{"formula": "Ta2CS(11-20) surface", "sg": "R-3m, No. 166", "case": "4.9 Å thick film", "xc": "GGA-PBEsol", "vacuum work function [eV]": 4.0}
{"formula": "InAs", "case": "(001) film, about 14 Å thick, with P for the outermost As", "xc": "DFT-LDA", "vacuum work function [eV]": 4.8}
{"formula": "Ni3Ru(1 0 0) surface", "sg": "Pmmn, No. 59", "case": "8.2 Å thick film", "xc": "GGA-PBEsol", "vacuum work function [eV]": 5.2}
{"formula": "ZrHf2S6", "case": "P replacing S (next to 3 Hf) in a sheet, 1-in-18 replacement", "xc": "DFT-LDA", "vacuum work function [eV]": 6.3}
{"formula": "FeB-type HfSi", "sg": "Pnma", "case": "(100) surface, 10.3 Å film", "xc": "RPBE", "vacuum work function [eV]": 2.2}
{"formula": "PbSi2Ge3(11-20) surface", "sg": "P3m1, No. 156", "case": "4.1 Å thick film", "xc": "GGA-PBE", "vacuum work function [eV]": 4.5}
{"formula": "InMo3Se3(0001) surface", "sg": "P63/m, No. 176", "case": "11.1 Å thick film", "xc": "r²SCAN", "vacuum work function [eV]": 4.5}
{"formula": "ruthenium monoaluminide(0 0 1) surface", "sg": "P213, No. 198", "case": "9.5 Å thick film", "xc": "DFT-LDA", "vacuum work function [eV]": 4.8}